Computed values

## GaIn3SSe3 in P3m1
PET-OMat-S+D3(BJ) (machine-learned potential) results
volume: 27.3 Å³ per atom